DFT results

Compound & Symmetry & Method & Compression modulus [GPa] \\
\hline
ordered HgS₀.₅Se₀.₅ & Cm, No. 8 & SevenNet-0 (machine-learned potential) & 45 \\
ordered ZnTe₀.₂₅Se₀.₇₅ & R3m, No. 160 & Stillinger-Weber (force field) & 76 \\